Simulation summary

LuIn2BiTe4 (P2/m) / vdW-DF-cx / shear modulus (VRH average) 20.87 GPa / Hill Young's modulus E_H 52.64 GPa / polycrystalline Poisson's ratio ν (Hill average) 0.261 / polycrystalline longitudinal elastic wave velocity v_l 3.022 km/s / shear sound speed (polycrystalline) 1.719 km/s / θ_D from the mean sound velocity 177.3 K
ordered BaCd2Si1.5Ge0.5O7 (#6) / MACE-MPA-0 (machine-learned potential) / shear modulus (VRH average) 18.92 GPa / Hill Young's modulus E_H 52.01 GPa / polycrystalline Poisson's ratio ν (Hill average) 0.374 / polycrystalline longitudinal elastic wave velocity v_l 4.553 km/s / shear sound speed (polycrystalline) 2.039 km/s / θ_D from the mean sound velocity 267.4 K
InNiGaF6 (#149) / DFT (r2SCAN) / shear modulus (VRH average) 14.81 GPa / Hill Young's modulus E_H 39.91 GPa / largest atomic spin magnetic moment 1.754 μ_B / polycrystalline Poisson's ratio ν (Hill average) 0.347 / polycrystalline longitudinal elastic wave velocity v_l 3.877 km/s / shear sound speed (polycrystalline) 1.876 km/s
SrCd3Au4 (P3m1) / PET-OMAD-S (machine-learned potential) / shear modulus (VRH average) 9.71 GPa / Hill Young's modulus E_H 27.64 GPa / elastic stiffness c11 113.3 GPa / elastic stiffness c12 98.26 GPa / elastic stiffness c13 36.67 GPa / elastic stiffness c33 55.19 GPa
ordered MgSi0.25Ge0.75N2 (#81) / PET-OMAD-S (machine-learned potential) / shear modulus (VRH average) 78.78 GPa / Hill Young's modulus E_H 202.4 GPa / elastic stiffness c11 254.2 GPa / elastic stiffness c12 95.57 GPa / elastic stiffness c13 136.3 GPa / elastic stiffness c33 174.5 GPa
LaMoN2 (#166) / MACE-MPA-0 (machine-learned potential) / shear modulus (VRH average) 83.68 GPa / Hill Young's modulus E_H 220.4 GPa / elastic stiffness c11 297.2 GPa / elastic stiffness c12 137.6 GPa / elastic stiffness c13 164.1 GPa / elastic stiffness c33 280.0 GPa
Ti3Cr2N4 (#12), at 4 GPa / PET-OMAD-S (machine-learned potential) / shear modulus (VRH average) 133.2 GPa / Hill Young's modulus E_H 338.1 GPa / polycrystalline Poisson's ratio ν (Hill average) 0.269 / polycrystalline longitudinal elastic wave velocity v_l 8.418 km/s / shear sound speed (polycrystalline) 4.733 km/s / θ_D from the mean sound velocity 742.5 K
BaZrGeO5 (C2/c) / MACE-MPA-0 (machine-learned potential) / shear modulus (VRH average) 41.52 GPa / Hill Young's modulus E_H 110.0 GPa / polycrystalline Poisson's ratio ν (Hill average) 0.325 / polycrystalline longitudinal elastic wave velocity v_l 5.621 km/s / shear sound speed (polycrystalline) 2.865 km/s / θ_D from the mean sound velocity 382.2 K
SiCl3At (#31) / PET-MAD-S 1.6+D3(BJ) (machine-learned potential) / shear modulus (VRH average) 3.45 GPa / Hill Young's modulus E_H 8.66 GPa / polycrystalline Poisson's ratio ν (Hill average) 0.256
AsSeCl (#11) / MACE-MPA-0+D3(BJ) (machine-learned potential) / shear modulus (VRH average) 8.44 GPa / Hill Young's modulus E_H 22.27 GPa / polycrystalline Poisson's ratio ν (Hill average) 0.319
Cd4SnSTe4 (#166) / PET-OMAD-S (machine-learned potential) / shear modulus (VRH average) 22.75 GPa / Hill Young's modulus E_H 59.93 GPa / elastic stiffness c11 83.31 GPa / elastic stiffness c12 39.00 GPa / elastic stiffness c13 42.16 GPa / elastic stiffness c33 79.06 GPa
KFeF6 (R-3) / PET-OMat-S (machine-learned potential) / shear modulus (VRH average) 6.65 GPa / Hill Young's modulus E_H 17.77 GPa / elastic stiffness c11 28.62 GPa / elastic stiffness c12 15.24 GPa / elastic stiffness c13 10.15 GPa / elastic stiffness c33 34.65 GPa